Calculated properties

Within PET-MAD-S 1.6 (machine-learned potential), HgAg₂GeSeTe₃(010) in Cm (13.3 Å thick layer) is found to have an E_surf of 0.31 J m-2.
Within optB86b-vdW, Bi substituting for Te in Cu2CdGeTe4 in I-42m (1 in 16) (remark: doubtful: it includes the strain energy of another functional's geometry) is found to have a substitutional energy of 0.96 eV.
Within hybrid DFT (HSE06), the (100) face of Ta-W compound Ta₈W in I4/mmm (9.8 Å thick layer) is found to have an electron work function of 3.80 eV.
The (110) face of Sc-Pd-Au-Zn compound ScPdAuZn in F4̄3m (11.3 Å thick layer) was studied in hybrid DFT (HSE06) (remark: doubtful: the k-mesh, or the interpolation on it, may be too coarse), where its average DOS within approximately ±0.2 eV of the Fermi level equals 0.474 states/eV per atom.